r2SCAN gives Y₃Pd₄P₄ in Immm, #71 a permittivity at 633 nm (ε1) of 8.3 and a permittivity at 633 nm (ε2) of 13.
r²SCAN+rVV10 predicts that Sr₃SnN in Cmmm, #65 has a permittivity at 633 nm (ε1) of 10 and a permittivity at 633 nm (ε2) of 9.7.
r2SCAN gives Dy₂MgSi₂ in P4/mbm, #127 a permittivity at 633 nm (ε1) of 11 and a permittivity at 633 nm (ε2) of 17.
r²SCAN+rVV10 predicts that In₂Se in C2/m, #12 has a permittivity at 633 nm (ε1) of 11 and a permittivity at 633 nm (ε2) of 21.
r2SCAN predicts that Ba₂Pd₄GaSn₃ in P4̄m2, #115 has a permittivity at 633 nm (ε1) of -10 and a permittivity at 633 nm (ε2) of 9.9.
r2SCAN gives Sc4GaAlO in Cmcm a permittivity at 633 nm (ε1) of -1.1 and a permittivity at 633 nm (ε2) of 17.
r2SCAN predicts that Ti₂NbAlC in P4/mmm, #123 has a permittivity at 633 nm (ε1) of 12 and a permittivity at 633 nm (ε2) of 15.
r2SCAN gives NiRuGaAl in Pmmm, #47 a permittivity at 633 nm (ε1) of -3.1 and a permittivity at 633 nm (ε2) of 20.
r2SCAN predicts that YPd₄In₈ in I4/mmm, #139 has a permittivity at 633 nm (ε1) of -5.4 and a permittivity at 633 nm (ε2) of 23.
r2SCAN predicts that Ca₂CuAu₄Ga₃ in P4̄m2, #115 has a permittivity at 633 nm (ε1) of -14 and a permittivity at 633 nm (ε2) of 14.
r2SCAN predicts that ThPt₂B₂C in I4/mmm, #139 has a permittivity at 633 nm (ε1) of 2.3 and a permittivity at 633 nm (ε2) of 13.
r2SCAN gives Ni₈GeSi₂ in Immm, #71 a permittivity at 633 nm (ε1) of -10 and a permittivity at 633 nm (ε2) of 18.
r2SCAN gives BaPdAl₉ in P6₃/mmc, #194 a permittivity at 633 nm (ε1) of -12 and a permittivity at 633 nm (ε2) of 35.
r2SCAN predicts that Sr₂GeSi in P2₁/m, #11 has a permittivity at 633 nm (ε1) of 14 and a permittivity at 633 nm (ε2) of 7.2.
r2SCAN gives NbV₂Pt in P4₂/mmc, #131 a permittivity at 633 nm (ε1) of -4.4 and a permittivity at 633 nm (ε2) of 34.
r2SCAN predicts that SrCu₃S₃ in R3̄, #148 has a permittivity at 633 nm (ε1) of 4.6 and a permittivity at 633 nm (ε2) of 0.99.
r2SCAN gives RhPdAgSn in F4̄3m, #216 a permittivity at 633 nm (ε1) of -3.5 and a permittivity at 633 nm (ε2) of 14.
r2SCAN predicts that AgSnIrS₃ in Cmcm, #63 has a permittivity at 633 nm (ε1) of 13 and a permittivity at 633 nm (ε2) of 6.9.
r²SCAN+rVV10 predicts that GeSbS in C2/m has a permittivity at 633 nm (ε1) of 8.4 and a permittivity at 633 nm (ε2) of 5.1.
r2SCAN gives Nb4WMn5 in P4/mmm a permittivity at 633 nm (ε1) of 11 and a permittivity at 633 nm (ε2) of 50.
r2SCAN gives Ta2VCo9 in P4/mmm a permittivity at 633 nm (ε1) of 11 and a permittivity at 633 nm (ε2) of 46.
r2SCAN predicts that TaNb6In in Pm-3 has a permittivity at 633 nm (ε1) of -5.2 and a permittivity at 633 nm (ε2) of 28.
r2SCAN predicts that Pd₈InGe₂ in C2/m, #12 has a permittivity at 633 nm (ε1) of -7.0 and a permittivity at 633 nm (ε2) of 15.
r2SCAN predicts that La₂Pd₆Cu in C2/m, #12 has a permittivity at 633 nm (ε1) of 4.6 and a permittivity at 633 nm (ε2) of 20.